First-principles data

According to DFT-LDA, Na₂Mg₂SbP in P4/nmm (superlattice period 2 + 2) has a calculated band gap of 0.8 eV.

According to DFT-LDA, Pb4SSe2Te in P4/mmm (+0.5% biaxial strain in the (001) plane) has a calculated band gap of 0.0 eV.

According to HSE06 hybrid DFT, SrGaN in P4/nmm (uniaxially strained by -1% along [100]) has a calculated band gap of 0.0 eV.

At the DFT (PBEsol) level, Sr₂RuGa in R3m (+1.5% equibiaxial strain in (0001), other strain components zero) shows a calculated band gap of 0.0 eV.

According to r²SCANh, AuCu₂VSe₄ in P4̄2m has a calculated band gap of 1.3 eV.

At the GW (G0W0@HSE06) level, HfSeH₂ in R3m (-2.25% equibiaxial strain in (0001), other strain components zero) shows a calculated band gap of 1.3 eV.

According to rev-vdW-DF2, YCo₂SiP in I4mm has a calculated band gap of 0.0 eV.

According to DD-RSH-CAM, CdS in R3m has a calculated band gap of 2.7 eV. In experiments on CdS (phase not stated), the band gap is 2.42 eV (direct, bulk).